According to r2SCAN meta-GGA, Zn$_2$PbO$_4$ in Imma, no. 74 has a density of 7.77 g/cm3 and a crystal binding energy relative to isolated atoms of 3.77 eV/atom.
According to r2SCAN meta-GGA, IrCu$_3$La$_4$O$_{12}$ in P-1, no. 2 has a density of 7.70 g/cm3, a crystal binding energy relative to isolated atoms of 5.72 eV/atom and an electronic density of states at the Fermi level N(E$_F$) of 0.114 per eV per atom.
At the r²SCAN+rVV10 level, SnRa$_2$K$_4$As$_4$ in P6$_3$, no. 173 shows a density of 4.34 g/cm3 and a crystal binding energy relative to isolated atoms of 2.88 eV/atom.
According to r2SCAN meta-GGA, ZnLi$_2$S$_2$ in P3m1, no. 156 (non-spin-polarized) has a density of 2.88 g/cm3 and a crystal binding energy relative to isolated atoms of 3.36 eV/atom.
At the r2SCAN meta-GGA level, Pt$_2$Ce$_3$ in R-3, no. 148 shows a density of 10.11 g/cm3, an energy relative to competing phases of 0 meV/atom, a crystal binding energy relative to isolated atoms of 5.63 eV/atom and an electronic density of states at the Fermi level N(E$_F$) of 1.25 per eV per atom.
At the r2SCAN meta-GGA level, KLaIrH5 in P4/nmm shows a density of 5.31 g/cm3, an energy relative to competing phases of -14 meV/atom and a crystal binding energy relative to isolated atoms of 3.55 eV/atom.
At the r2SCAN meta-GGA level, K5BeO3I in Ima2 shows a density of 2.49 g/cm3, an energy relative to competing phases of 43 meV/atom and a crystal binding energy relative to isolated atoms of 3.45 eV/atom.
At the r2SCAN meta-GGA level, LiBF4 in I41/a shows a density of 2.42 g/cm3, an energy relative to competing phases of 33 meV/atom and a crystal binding energy relative to isolated atoms of 5.02 eV/atom. Experimentally, LiBF4 (orthorhombic) has a density of 1.967 g/cm³.
According to r2SCAN meta-GGA, SnMn$_2$S$_4$ in Cmmm, no. 65 has a density of 4.21 g/cm3, an energy relative to competing phases of -7 meV/atom and a crystal binding energy relative to isolated atoms of 3.91 eV/atom. As measured, SnMn2S4 (tetragonal) has a density of 4.15 g/cm³ (calculated from X-ray cell).
According to r2SCAN meta-GGA, Fe$_5$ZrHf$_2$ in R-3m, no. 166 has a density of 9.98 g/cm3, an energy relative to competing phases of 53 meV/atom, a crystal binding energy relative to isolated atoms of 5.39 eV/atom and an electronic density of states at the Fermi level N(E$_F$) of 0.60 per eV per atom.
At the r2SCAN meta-GGA level, Bi$_4$Pb$_2$Sb$_2$Te$_{11}$ in R-3m, no. 166 shows a density of 7.13 g/cm3, an energy relative to competing phases of 5 meV/atom and a crystal binding energy relative to isolated atoms of 2.64 eV/atom.
At the r²SCAN+rVV10 level, Na$_2$CsBSe$_3$ in Pmmn, no. 59 shows a density of 3.61 g/cm3, an energy relative to competing phases of 6 meV/atom and a crystal binding energy relative to isolated atoms of 3.50 eV/atom.
According to r2SCAN meta-GGA, rock-salt LuN has a density of 11.81 g/cm3 and a crystal binding energy relative to isolated atoms of 6.63 eV/atom. In the lab, it shows a density of 11.592 g/cm³ (X-ray).
According to r²SCAN+U, NaScV3O5 in Pm has a density of 4.64 g/cm3.
According to r2SCAN meta-GGA, MnYCaGe$_2$ in Cmcm, no. 63 has a density of 4.99 g/cm3.
At the GGA-PBEsol level, CoMnSmSi$_2$ in I-4m2, no. 119 shows a density of 7.02 g/cm3 and an electronic density of states at the Fermi level N(E$_F$) of 0.83 per eV per atom.
At the r²SCAN+rVV10 level, YLa$_3$Te$_6$ in R-3c, no. 167 shows a density of 6.33 g/cm3, an energy relative to competing phases of 64 meV/atom and a crystal binding energy relative to isolated atoms of 4.98 eV/atom.
At the r2SCAN meta-GGA level, Sr$_2$Li$_{11}$N$_5$ in Cmmm, no. 65 shows a density of 2.25 g/cm3, an energy relative to competing phases of 3 meV/atom and a crystal binding energy relative to isolated atoms of 3.00 eV/atom.
At the r2SCAN meta-GGA level, Be$_7$BP$_3$ in R3m, no. 160 shows a density of 2.26 g/cm3 and a crystal binding energy relative to isolated atoms of 4.08 eV/atom.
According to r2SCAN meta-GGA, Ga$_2$Cu$_3$FeTi$_2$ in Pn-3m, no. 224 has a density of 7.58 g/cm3, an energy relative to competing phases of 26 meV/atom, a crystal binding energy relative to isolated atoms of 4.19 eV/atom and an electronic density of states at the Fermi level N(E$_F$) of 0.33 per eV per atom.
According to r2SCAN meta-GGA, CeFe2B2C in I4/mmm (no spin) has a density of 7.16 g/cm3, a crystal binding energy relative to isolated atoms of 5.68 eV/atom and an electronic density of states at the Fermi level N(E$_F$) of 0.909 per eV per atom.
At the r2SCAN meta-GGA level, AlMnCu$_2$ Heusler alloy in Fm-3m, no. 225 shows a density of 6.74 g/cm3, a crystal binding energy relative to isolated atoms of 3.88 eV/atom and an electronic density of states at the Fermi level N(E$_F$) of 0.303 per eV per atom. In the lab, it shows a density of 6.55 g/cm³ (bcc, 298 K).
At the r2SCAN meta-GGA level, CrRbSe$_2$ in R3m, no. 160 shows a density of 4.93 g/cm3, an energy relative to competing phases of -23 meV/atom and a crystal binding energy relative to isolated atoms of 3.41 eV/atom.
At the r²SCAN+rVV10 level, Lu$_3$SeSF$_5$ in R3m, no. 160 shows a density of 8.57 g/cm3 and an energy relative to competing phases of 57 meV/atom.